Simulation summary

We ran r²SCAN on VCrPdAu (space group I-4m2) and found that its net spin moment is 0.00 μB/atom. We ran r²SCAN on TlTe2O6 (space group C2/m) and found that its volume is 14.7 A^3/atom.